First-principles data

compound, space group, case, theory, remark, result
Cu4HfZrSe6, No. 6, -, r2SCAN+D3(BJ), doubtful, electron effective mass m* 0.61 m0
hexagonal FeGe, P6/mmm, "Ta substituting for Ge (site 2 of 2), 1 in 18", PBEsol, -, substitution energy E_sub 0.78 eV
FePtPdNi, No. 119, "(1 0 0) face, 7.6 Å film", BEEF-vdW, -, workfunction 5.06 eV
CrCoGe, No. 194, "Si_Ge center, 1 in 12", TM, -, electronic density of states near the Fermi level (within about 0.4 eV) 0.762 states/eV per atom; DOS spin polarization near EF 1.24 %; net spin magnetization integrated over the cell 35.29 Bohr magnetons; maximum local spin moment 2.462 Bohr magnetons
Ni3N, No. 182, "(11-20) face, 4.5 Å film", HSE06, -, theoretical energy band gap 0.00 eV
mitrofanovite Pt3Te4, R-3m, "S substituting for Te (site 1 of 2), 1 in 16", PET-OMat-S (machine-learned potential), -, substitution energy E_sub 0.39 eV
Fe4IrAl5, -, "(110) slab, about 8 Å thick, with Ga for the outermost Al", HSE06, -, magnetization M 0.97 μB per atom
InVO4-I, -, -, DSH, -, theoretical largest gap near EF 6.163 eV; theoretical HOMO-LUMO energy gap ΔEHL 6.163 eV
TeSO4, No. 46, "(1 0 0) face, 9.9 Å film", PBEsol, -, specific surface energy 0.46 J/m²
ScSe2, No. 2, "ultrathin sheet, 1 layer", SCAN+rVV10, -, electron effective mass m* 0.89 m0
Al6PAs5, No. 8, "neutral V_Al center (site 3 of 4), 36-atom cell", LDA, doubtful, net spin magnetization integrated over the cell 0.000 Bohr magnetons; maximum local spin moment 0.000 Bohr magnetons
Nb2CN, Imm2, "(100) surface, 8.9 Å film", r2SCAN, -, ⟨dNN⟩ 2.145 angstrom; film thickness t from the outermost nuclear positions 7.293 angstrom; smallest interatomic separation 2.008 angstrom
La2CoCuO6, No. 148, "(11-20) face, 10.9 Å film", PBEsol, doubtful: the cell isn't fully relaxed, workfunction 5.41 eV
tetragonal zircon BiVO4, No. 141, "Cd_Bi center, 1 in 6", PBEsol, -, theoretical largest gap near EF 2.303 eV; theoretical HOMO-LUMO energy gap ΔEHL 0.000 eV
CoPtCu12, No. 148, -, HSE12s, not the ground state, magnetization M 0.14 μB per atom
Sn7GeTe8, No. 8, -, r2SCAN+rVV10, doubtful: it includes the strain energy of another functional's geometry, ΔEf -0.23 eV atom⁻¹